the gas-phase dissociative ionization e⁻ + SnH3F → SnH2F⁺ + H + 2 e⁻; B2GP-PLYP-D3(BJ)//ωB97X-D3(BJ) (remark: not checked against measurements); thermochemical threshold E$_{th}$(0 K): 11.15 eV
α-cristobalite SiO2(101) with 2.4 OSiMe3 and 2.4 OH per nm², reaction O-H* + SiMe3(NMe2) → O-SiMe3* + HNMe2 (first ligand exchange), 1.63 nm² supercell; ωB97M-V//r²SCAN+rVV10 (remark: r2SCAN+rVV10 missed its lab check on barriers); activation energy with respect to the adsorbed reactant: 0.45 eV; relative energy of the transition state (zero = separated reactants): -0.14 eV; ΔE‡_rev (adsorbed products): 1.06 eV; energetic span of the reaction path, desorption included (largest rise from any state to a later one): 0.45 eV